Calculations on the (110) surface of ThPdSn (space group F-43m) (9.5 Å film) with HSE06 yield an electron affinity of 3.2 eV.

Calculations on the (10-10) surface of SnC (space group P63mc) (12.3 Å film, hydrogen-capped) with r2SCAN yield an electron affinity of 2.8 eV.

Calculations on the (0 0 1) face of tetragonal BaO₂ (13.5 Å film) with LAK yield an electron affinity of 1.8 eV.

Calculations on a 2D form of SiS₂ (space group P4₂/nmc, no. 137) (3 layers) with r2SCAN+D3(BJ) yield an electron affinity of 3.9 eV.

With PBEsol, we obtain for the (1 0 0) face of B₂Te₅ (space group I4/m, no. 87) (7.6 Å film) an electron affinity of 4.1 eV.

With PBEsol, we obtain for the (0 1 0) face of TaVO₅ (space group P2₁/m, no. 11) (3.7 Å film) an electron affinity of 5.0 eV.

Calculations on a 2D form of HfTiS₂Se₂ (space group P2/m, no. 10) (2 layers) with WC yield an electron affinity of 5.6 eV.

Calculations on the (0 0 1) face of rock-salt NaF (11.3 Å film) with r2SCAN+D3(BJ) yield an electron affinity of 0.5 eV.

With r2SCAN, we obtain for the (11-20) face of rhombohedral perovskite BiAlO₃ (10.7 Å film) an electron affinity of 3.5 eV.

With r2SCAN, we obtain for the (1 0 1) face of ZrO₂ (space group P4₂/nmc, no. 137) (14.7 Å film) an electron affinity of 2.9 eV. In the lab, ZrO2 (phase not stated) shows an electron affinity of 2.5 eV.

Calculations on the (1 0 0) face of Cd₅Se₄Te (space group I-4m2, no. 119) (8.9 Å film) with PBE yield an electron affinity of 4.3 eV.

Calculations on a sheet of MoSeTe (space group C2/m) (1 layer) with LDA yield an electron affinity of 4.0 eV.

Calculations on the (100) surface of Rb2SiBrI5 (space group I4mm) (15.8 Å film) with HSE06@PBE yield an electron affinity of 5.1 eV.

Calculations on the (10-10) face of wurtzite CdTe (12.1 Å film) with PBE+D3 yield an electron affinity of 4.1 eV. Experiment gives CdTe (cubic, F-43m) an electron affinity of 4.28 eV.

Calculations on the (11-20) surface of CdHgS2 (space group P3m1) (4.2 Å film) with PBE+D3(BJ) yield an electron affinity of 3.8 eV.

Calculations on the (0 1 0) face of gudmundite (FeSbS) (11.7 Å film) with PBE (remark: doubtful) yield an electron affinity of 4.6 eV.